Computed values

Q: What does DFT-r2SCAN give for the 197Au Mössbauer spectrum of Y2AuIn8 (P4/mmm)?
A: The QS(Au) is 0.48 mm/s, the electric field gradient V<sub>zz</sub> at Au is 4.48 ×10²¹ V/m² and the gold electric field gradient (EFG) asymmetry parameter is 0.00.

Q: What does DFT-r2SCAN give for orthorhombic BaNaO<sub>9</sub>P<sub>3</sub> (P2<sub>1</sub>2<sub>1</sub>2<sub>1</sub>) (T/K = 300)?
A: The ω at 90% κ<sub>ph</sub> accumulation is 97 cm-1.

Q: What does DFT-r2SCAN give for rhombohedral Ag<sub>6</sub>Cl<sub>12</sub>Mn (R-3)?
A: The T<sub>C</sub> is 214 K, the mean-field estimate of the ordering temperature is 274 K and the asymptotic Curie temperature is 274 K.

Q: What does DFT-r2SCAN give for orthorhombic BaGa<sub>4</sub>Pt (Pmma)?
A: The electric field gradient V<sub>zz</sub> at Pt is 6.45 ×10²¹ V/m² and the platinum electric field gradient (EFG) asymmetry parameter is 0.60.

Task: estimate the DFT-HSE06 result for Ca3Ce2PaN6 (C2/m).
Answer: largest absolute integrated magnetization in any Ce atomic sphere 0.89 μB

Q: What does DFT-r2SCAN give for rhombohedral Al<sub>3</sub>IrLa<sub>2</sub> (R-3m)?
A: The magnitude of C<sub>Q</sub>(Ir) is 106 MHz and the highest pure quadrupole resonance frequency of iridium is 52.8 MHz.

Task: estimate the r2SCAN with HSE06 band edges result for the O<sub>F</sub> defect in monoclinic F<sub>2</sub>Ge<sub>2</sub>Ho<sub>3</sub>LiO<sub>8</sub> (C2/c) (remark: 4f levels left out).
Answer: trap level E<sub>t</sub> − E<sub>v</sub> (0/+) 1.36 eV, trap depth E<sub>c</sub> − E<sub>t</sub> (0/+) 4.82 eV, trap level E<sub>t</sub> − E<sub>v</sub> (−/0) 2.10 eV and trap depth E<sub>c</sub> − E<sub>t</sub> (−/0) 4.08 eV

Q: What does DFT-r2SCAN give for FeB-type lanthanum monosilicide?
A: The formation energy is -0.8 eV per atom.
When LaSi (Pnma) is measured, the formation enthalpy is -130 kJ/mol (298 K).

Task: estimate the DFT-r2SCAN result for tetragonal AuBa<sub>4</sub>O (I4<sub>1</sub>/a).
Answer: resistivity–mean free path product along the worst axis 167 ×10⁻¹⁶ Ω m²

Q: What does r2SCAN with HSE06 band edges give for Si on As's site in KAsF6 (R-3m) (in the growth that favours it most) (remark: further charges may be stable)?
A: The defect formation energy with E<sub>F</sub> halfway between the VBM and CBM is 0.01 eV.

Q: What does DFT-r2SCAN give for cubic copper trifluoride (Im-3) (T/K = 300)?
A: The ω at 50% κ<sub>ph</sub> accumulation is 83 cm-1 and the ω at 90% κ<sub>ph</sub> accumulation is 291 cm-1.

Q: What does DFT-r2SCAN give for the 193Ir Mössbauer spectrum of Ac2MnIrO8 (P-1)?
A: The QS(Ir) is -1.54 mm/s, the electric field gradient V<sub>zz</sub> at Ir is -9.17 ×10²¹ V/m² and the iridium electric field gradient (EFG) asymmetry parameter is 0.75.

Task: estimate the r2SCAN with HSE06 band edges result for the Cl<sub>O</sub> defect in monoclinic niobium(IV) oxide (P2<sub>1</sub>/c) (Wyckoff site 4e at 0.4, 0.2, 0.61, growth conditions giving the lowest defect formation energy).
Answer: defect formation energy with E<sub>F</sub> halfway between the VBM and CBM 1.72 eV

Q: What does DFT-r2SCAN give for the 193Ir Mössbauer effect in monoclinic CCa<sub>2</sub>Ge<sub>2</sub>Ir<sub>2</sub> (C2/m)?
A: The QS(Ir) is -1.13 mm/s, the electric field gradient V<sub>zz</sub> at Ir is -6.64 ×10²¹ V/m² and the iridium electric field gradient (EFG) asymmetry parameter is 0.80.

Q: What does DFT-r2SCAN give for monoclinic AuSc<sub>4</sub>Se<sub>2</sub>Te (P2/m)?
A: The electric field gradient V<sub>zz</sub> at Au is -27.2 ×10²¹ V/m², the gold electric field gradient (EFG) asymmetry parameter is 0.55, the magnitude of C<sub>Q</sub>(Au) is 360 MHz and the highest pure quadrupole resonance frequency of gold is 189 MHz.

Q: What does r2SCAN+SOC give for Zr3MoCo8 (R3m)?
A: The Mo orbital moment for magnetization along the c axis is -0.017 μB and the orbital moment μ<sub>L</sub> of Mo for spins parallel to the a axis is -0.016 μB.

Q: What does r2SCAN with HSE06 band edges give for the Fe<sub>Ge</sub> defect in β-NaFeO2-type cadmium germanium nitride (chemical potentials set by the host's decomposition products) (remark: further charges may be stable)?
A: The formation energy in the +3 charge state with the Fermi level at the valence band maximum is -0.02 eV and the formation energy in the +2 charge state with the Fermi level at the valence band maximum is -0.22 eV.

Q: What does r2SCAN+rVV10 give for Ba2AuBi2 (C2/m)?
A: The electric field gradient V<sub>zz</sub> at Au is 33.8 ×10²¹ V/m², the gold electric field gradient (EFG) asymmetry parameter is 0.40, the magnitude of C<sub>Q</sub>(Au) is 447 MHz and the highest pure quadrupole resonance frequency of gold is 229 MHz.

Q: What does r2SCAN+rVV10 with HSE06 band edges give for a cubic PbSe(100)/orthorhombic Zn<sub>2</sub>SnO<sub>4</sub>(001) [spinel (100)] stack?
A: The valence band lineup (PbSe measured from Zn<sub>2</sub>SnO<sub>4</sub>) is 2.33 eV and the conduction band lineup (PbSe measured from Zn<sub>2</sub>SnO<sub>4</sub>) is -0.34 eV.

Q: What does r2SCAN+rVV10 give for monoclinic GeNa<sub>2</sub>PaSe<sub>4</sub> (P2/m)?
A: The cell volume per atom is 25 Å³/atom.

Q: What does r2SCAN+rVV10 give for Fm-3m ZrB12(111) on I4/mcm V5Si3(101) (remark: the work of separation and contact potential missed their lab checks)?
A: The work of separation per unit area is 4.90 J/m^2 and the work function of ZrB<sub>12</sub> minus that of V<sub>5</sub>Si<sub>3</sub> is 1.64 eV.

Task: estimate the DFT-r2SCAN result for the 197Au Mössbauer spectrum of Pt6AgAuB2 (No. 191).
Answer: QS(Au) 0.61 mm/s, electric field gradient V<sub>zz</sub> at Au 5.72 ×10²¹ V/m² and gold electric field gradient (EFG) asymmetry parameter 0.00

Q: What does DFT-r2SCAN give for trigonal In<sub>2</sub>Ti<sub>3</sub>V (P-3m1)?
A: The T<sub>C</sub> is 694 K and the spin-wave bandwidth is 339 meV.

Q: What does r2SCAN+rVV10 give for orthorhombic Br<sub>5</sub>Cs<sub>2</sub>CuHg (Cmc2<sub>1</sub>)?
A: The magnitude of C<sub>Q</sub>(Hg) is 186 MHz and the highest pure quadrupole resonance frequency of mercury is 95.9 MHz.